First-principles data

r²SCAN+rVV10, against HSE06's band edges run on ordered InSb0.5As0.5 (space group P-4m2), H interstitial defect finished: formation energy of interstitial H⁺ at the valence-band top = 1.29 eV
r²SCAN, against HSE06's band edges run on arsenopyrite-type rhodium diantimonide, H interstitial defect finished: formation energy of interstitial H⁺ at the valence-band top = 1.31 eV
r²SCAN+rVV10, against HSE06's band edges run on HgCd2Te3 (space group Cc), H interstitial defect finished: formation energy of interstitial H⁺ at the valence-band top = 0.97 eV
r²SCAN+rVV10, against HSE06's band edges run on In4SbAs3 (space group P-43m), interstitial H finished: formation energy of interstitial H⁺ at the valence-band top = 1.24 eV
r²SCAN+rVV10, against HSE06's band edges run on Sr3PdAs2 (space group Pnma), H interstitial defect finished: formation energy of interstitial H⁺ at the valence-band top = 1.07 eV
r²SCAN, against HSE06's band edges run on ordered CuInSe0.5S1.5 (space group C2), H interstitial defect finished: formation energy of interstitial H⁺ at the valence-band top = 0.84 eV
r²SCAN, against HSE06's band edges run on BeZnGe2As4 (space group I-42m), interstitial H finished: formation energy of interstitial H⁺ at the valence-band top = 1.32 eV
r²SCAN+rVV10, against HSE06's band edges run on Sb2AsS2 (space group C2/m), H interstitial defect finished: formation energy of interstitial H⁺ at the valence-band top = 0.94 eV
r²SCAN+rVV10, against HSE06's band edges run on ordered Mg0.25Hg0.5Cd0.25S (space group I-42m), H interstitial defect finished: formation energy of interstitial H⁺ at the valence-band top = -0.09 eV